| crystal | space group | system | functional | remark | result | observed |
|---|---|---|---|---|---|---|
| Al₄Co₅Ge | P4/mmm, #123 | - | DFT (PBEsol) | - | frequency of the lowest Γ-point optical mode (negative values denote imaginary frequencies) 91.24 cm⁻¹ | - |
| Hf3ZrS8 | P-3m1 | - | PET-OMat-S+D3(BJ) (machine-learned potential) | - | frequency of the lowest Γ-point optical mode (negative values denote imaginary frequencies) 58.84 cm⁻¹ | - |
| InScN₂ | Pmn2₁, #31 | - | DFT (r2SCAN) | without LO-TO splitting | ω_max(Γ) 626 cm⁻¹ | - |
| indium(II) telluride | R3m, #160 | biaxially strained by -4.5% in the (0001) plane | r²SCAN+D3(BJ) | - | frequency of the lowest Γ-point optical mode (negative values denote imaginary frequencies) 34.15 cm⁻¹ | - |
| IrGe2 | Fm-3m | - | DFT (r2SCAN) | - | mass per unit volume 10.81 g/cc; average nearest-neighbor distance 2.563 Å; lattice parameter a 5.919 Å; mean distance between the germanium site and the 4 closest atoms 2.563 Å | - |
| cubic spinel V₂MgO₄ | - | - | DFT (r2SCAN) | not the ground state | lattice parameter a 8.391 Å; mass per unit volume 4.277 g/cc; average nearest-neighbor distance 1.975 Å; minimum first-shell coordination distance d_min of Mg 1.957 Å; maximum distance from Mg to its first-shell neighbors 1.957 Å | a = 8.413 Å (spinel), density 4.246 g/cm³ (spinel, X-ray density) |
| Ag₄PdSr | P6̄m2, #187 | - | DFT (PBEsol) | - | frequency of the lowest Γ-point optical mode (negative values denote imaginary frequencies) 57.88 cm⁻¹ | - |
| Ga4AlN5 | I-4m2 | at 2 GPa | DFT (PBEsol) | without LO-TO splitting | ω_max(Γ) 769 cm⁻¹ | - |
| Cu₂NiSi | I4/mmm, #139 | - | r²SCAN+rVV10 | - | volume 11.0 Å³/atom | - |
| cubic dimagnesium silicide | - | biaxially strained by -2% in the (111) plane | hybrid DFT (HSE06) | - | calculated VBM–CBM gap 0.45 eV | unstrained Mg2Si (antifluorite, Fm-3m): band gap 0.78 eV |
| In6N5As | P31m | - | DFT (r2SCAN) | without LO-TO splitting | ω_max(Γ) 566 cm⁻¹ | - |
| WRh2 | Cmcm | - | SevenNet-0 (machine-learned potential) | - | compression modulus 300 GPa | - |